## zinc-blende indium phosphide, element: P
r²SCAN, with a core hole results
mean EB(P 2p3/2) with the core hole included: 127.63 eV
largest P 2p3/2 core-level shift between any two sites: 0.00 eV